Computed values

compound  space group  case  method  work function φ [eV]  lab value
Dy<sub>5</sub>Sb<sub>2</sub> (dysprosium antimonide)  Cmcm, no. 63  (001) face  r2SCAN+rVV10  3.27  -
Sc<sub>5</sub>Te<sub>4</sub> (scandium telluride)  I4/m, no. 87  (120) face  r2SCAN+rVV10  3.28  -
BaSr<sub>2</sub>Au<sub>2</sub> intermetallic  R-3, no. 148  (0001) face  DFT (r2SCAN)  2.45  -
Pd5CdP  P4/mmm  (113) surface  DFT (r2SCAN)  4.65  -
MoCr<sub>3</sub> intermetallic  Cmcm, no. 63  (130) face  DFT (r2SCAN)  4.10  -
La<sub>2</sub>ZnSb<sub>4</sub> (lanthanum zinc antimonide)  P-4m2, no. 115  (110) face  DFT (r2SCAN)  3.97  -
Sc<sub>2</sub>PdAl intermetallic  P4/mmm, no. 123  (103) face  DFT (r2SCAN)  3.60  -
vanadium dioxide  C2, no. 5  (60-1) face  DFT (r2SCAN)  4.99  VO2 (P21/c): work function = 4.81 eV
Sc4ZrO  C2/c  (001) surface  DFT (r2SCAN)  3.12  -
K<sub>3</sub>In<sub>4</sub>Bi<sub>4</sub> intermetallic  C2/m, no. 12  (11-3) face  r2SCAN+rVV10  3.66  -
EuIrSi3  I4mm  (100) surface  DFT (r2SCAN)  4.02  -
La<sub>4</sub>Cu<sub>3</sub>Sb<sub>8</sub> (lanthanum copper antimonide)  I-42m, no. 121  (101) face  DFT (r2SCAN)  3.70  -
Rh<sub>2</sub>In<sub>5</sub> intermetallic  P6<sub>3</sub>/mmc, no. 194  (10-10) face  r2SCAN+rVV10  3.90  -
Ru<sub>3</sub>Si<sub>7</sub> (ruthenium silicide)  Im-3m, no. 229  (211) face  DFT (r2SCAN)  4.70  -
Mn<sub>3</sub>CrSe<sub>6</sub> (manganese chromium selenide)  R-3, no. 148  (11-20) face  DFT (r2SCAN)  5.44  -
Fe8Co  I4/mmm  (631) surface  DFT (r2SCAN)  4.12  -
CoPt<sub>8</sub> intermetallic  I4/mmm, no. 139  (301) face  DFT (r2SCAN)  5.55  -
Hf<sub>4</sub>CN  I4<sub>1</sub>md, no. 109  (100) face  DFT (r2SCAN)  3.55  -
In<sub>4</sub>PbBi<sub>3</sub> intermetallic  I4/mcm, no. 140  (310) face  r2SCAN+rVV10  4.20  -
Ba<sub>3</sub>Cu<sub>4</sub>As<sub>4</sub> (barium copper arsenide)  C2/m, no. 12  (60-1) face  DFT (r2SCAN)  3.56  -
La<sub>2</sub>MgSb<sub>4</sub> (lanthanum magnesium antimonide)  P-4m2, no. 115  (110) face  r2SCAN+rVV10  4.26  -
Pr4SnTe3  I4/mmm  (100) surface  DFT (r2SCAN)  3.08  -
Y3AlN  Pm-3m  (211) surface  DFT (r2SCAN)  2.87  -
HgIn<sub>4</sub>Te<sub>3</sub> (mercury indium telluride)  P2/c, no. 13  (10-1) face  r2SCAN+rVV10  4.31  -
L10 FePt  P4/mmm  (101) surface  DFT (r2SCAN)  4.74  -
Ba<sub>2</sub>W<sub>3</sub>O<sub>10</sub> (barium tungsten oxide)  C2/m, no. 12  (10-1) face  DFT (r2SCAN)  3.68  -
HoNiCu<sub>4</sub> intermetallic  P-6m2, no. 187  (11-20) face, spin-unpolarized  DFT-PBEsol  4.21  -
Ti2ZnN  Cmcm  (010) surface  DFT (r2SCAN)  4.69  -
NaCd<sub>3</sub> intermetallic  Fm-3m, no. 225  (103) face  r2SCAN+rVV10  3.22  -
Ru<sub>2</sub>FeSn intermetallic  Fm-3m, no. 225  (311) face  DFT (r2SCAN)  4.30  -
Ta8Os  R-3  (0001) surface  r2SCAN+rVV10  3.84  -
Zr4N  Cmce  (010) surface  DFT (r2SCAN)  3.35  -